[the study of adsorption in BEEF-vdW (on RPBE's structures)] Ag3Sb [Pmmn], (001) surface, slab: large: σ_BEEF-vdW(ΔE_ads(S)) = 0.18 eV